According to PBEsol, Al2InPSb2 in Cm, No. 8 has a mean atomic volume of 28 A^3/atom.
According to r²SCAN+rVV10, TlCsTeSe2 in C2/m, No. 12 has a mean atomic volume of 35 A^3/atom.
According to PBEsol, Pt8Co in I4/mmm, No. 139 has a mean atomic volume of 15 A^3/atom.
At the PBEsol level, Ta2CoIrGe2 in Cmm2 shows a mean atomic volume of 17 A^3/atom.